{"formula": "Mn6FeSnN2", "sg": "P4/mmm, tetragonal", "xc": "r²SCAN", "rigidity modulus [GPa]": 74, "modulus of elasticity [GPa]": 186}
{"formula": "Y2GaSi", "sg": "Amm2, orthorhombic", "xc": "r²SCAN", "mean formation energy of a set of vacancies [eV]": 2.29}
{"formula": "Ta3Ge", "sg": "I-4", "case": "(110) surface", "xc": "r²SCAN", "WF [eV]": 3.88}
{"formula": "TaBeGa", "sg": "C2/m", "case": "(20-1) surface", "xc": "r²SCAN", "WF [eV]": 4.74}